r²SCAN with half a core hole run on amorphous InGaZnO_x (In/Ga/Zn molar ratio 2/1/2), O atom (neighbours Ga at 1.87 Å (which has 4 O), In at 2.06 Å (4 O), In at 2.09 Å (5 O)), defect-free, quenched sample 7, 1 eV broadening, energy scale calibrated to ZnO's measured peak (remark: such values missed their lab check; a learned potential made the glass) finished: O K-edge absorption onset at a cross section of 0.25 Mb = 531.68 eV, normalized first moment of the O K-edge XAS spectrum over 528–548 eV = 538.73 eV, energy of the 1st of 2 peaks in the oxygen K-edge X-ray absorption spectrum = 533.2 eV, position of the 2nd of 2 oxygen K-edge absorption peaks = 539.1 eV
rev-vdW-DF2//r²SCAN+rVV10 run on amorphous Si₃N₄ with F and NH surface densities of 4.3 and 4.3 nm⁻², respectively, etch step (*N)SiF3 + HF(g) + HF(g) → *NH + HF(g) + SiF4(g) (HF breaking the last Si-N back bond, with a second HF as the proton's relay; once the site has reacted with 2 HF), at the Si that starts bonded to F at 1.57, F at 1.57, F at 1.58 and N at 1.68 Å, whose 1.68 Å bond breaks, 1.16 nm² cell (remark: not checked against measurements; a proton is already shared or passed in the adsorbed state; one patch of a glass that a learned potential made; one site of one small amorphous model; the reference surface relaxed to a lower form; the surface is metastable, as it has a lower form) finished: total binding energy of the two coadsorbed reactants relative to the free molecules and surface (negative if bound) = -1.40 eV
HISS run on 3C-carborundum, substitutional silver impurity at the silicon site, net spin 3 μB at charge 0 and 2 μB at charge -1 (remark: the spin is unsure) finished: ΔQ (0/-1) = 0.76 amu^½ Å, maximum atomic displacement between charge states 0 and -1 = 0.05 Å
LAK on r²SCAN geometries run on a-GaZnO (Ga:Zn = 2:1), O atom (bonded to 3 Ga; 3.72 Å from the defect) at interstitial H (charge +1; as a hydroxyl; nearest metals Ga at 2.4 Å, Zn at 2.5 Å, Ga at 2.6 Å, Ga at 3.0 Å and Ga at 3.1 Å) (remark: such values missed their lab check; a learned potential made the glass) finished: ¹⁷O quadrupolar coupling constant C_Q = 5.77 MHz
r²SCAN+rVV10 run on hydroxylated α-cristobalite SiO₂(101) (single silanols, 4.9 OH/nm²), band of the symmetric C-H stretch of CH3 bonded to N (6 modes per cell) at the reacting site after the step Ge-O-H* + Hf(NMe2)4 → Ge-O-Hf(NMe2)3* + HNMe2 (earlier: GeCl4 binds at O-H and loses Cl as HCl, then H2O replaces the grafted group's Cl with OH, releasing HCl (three times)), 1.6 nm² cell (remark: such values missed their lab check in r2SCAN+rVV10; the product may have lower forms) finished: intensity-weighted centroid of the harmonic frequencies = 2938 cm-1, 0→1 transition wavenumber (Morse oscillator estimate) = 2806 cm-1, harmonic wavenumber with deuterium substituted for hydrogen = 2110 cm-1
PBEsol run on Ru (ruthenium metal) (space group P6₃/mmc), ordered alloy with Mn on 1 of 16 Ru sites, neutral Ru15Mn cell of symmetry P-6m2, in tension along [0001], other stresses relaxed finished: true tensile stress σ at ε = 1% = 5.68 GPa, true tensile stress σ at ε = 2.5% = 13.7 GPa, true tensile stress σ at ε = 5% = 25.5 GPa, true tensile stress σ at ε = 7.5% = 35.3 GPa, true tensile stress σ at ε = 8.8% = 38.7 GPa, true tensile stress σ at ε = 10% = 41.1 GPa
rev-vdW-DF2 run on reaction PtCl2(CO)2* + Si* → PtCl(CO)2* + SiCl* on Si-terminated PtSi(011) (axes b < a < c) precovered with 15.8 Si per nm², 1.58 nm² cell (remark: the surface itself rearranges; the search may have missed a lower arrangement of the layer; a lower path, on which other bonds change too, may exist; the barrier may be too low, as DFT didn't follow the whole path; DFT didn't follow the whole path; further bonds break past the saddle) finished: stretched Pt-Cl bond length in the TS geometry (bond breaking) = 2.60 Å, Cl-Si bond length in the transition state (forming bond) = 2.29 Å, imaginary frequency of the transition state (magnitude, rigid slab) = 92 cm-1, net QTAIM charge on the adsorbate in the transition state = -1.94 e, zero-point energy correction to the forward activation energy = -0.04 eV
harmonic transition-state theory on rev-vdW-DF2 run on CH₂N* dissociation into HCN* + H* on ScSi(010) (Sc/Si termination, c < a < b setting) (remark: this method missed its lab check on barriers) finished: 200 °C forward rate constant, log10(k/s⁻¹) = 5.9, 300 °C forward rate constant, log10(k/s⁻¹) = 7.1, 400 °C forward rate constant, log10(k/s⁻¹) = 7.9, lg(k_rev/s⁻¹) at 300 °C, site-normalised, unit coverages = 7.8